{"compound": "tetragonal Sr2STe", "space_group": "P4/mmm", "system": "on the lattice of Ba2STe", "method": "r2SCAN", "theoretical E_gap [eV]": 2.7}